First-principles data

r2SCAN+rVV10 predicts that SiH2(NEt2)2 adsorbed on bare Cu2O(111) (associative (non-dissociative) adsorption at 0.81 nm⁻²) (remark: at best metastable, as a reacted form is lower in r2SCAN+rVV10) has a shortest bond length between an C atom of the adsorbate and an Cu atom of the surface of 2.36 Å, a shortest bond length between an N atom of the adsorbate and an Cu atom of the surface of 1.95 Å, a shortest bond length between an H atom of the adsorbate and an Cu atom of the surface of 1.88 Å, a shortest bond length between an Si atom of the adsorbate and an O atom of the surface of 1.77 Å, a largest change in Si–N bond distance upon adsorption of 0.227 Å and a largest change in Si–H bond distance upon adsorption of 0.046 Å.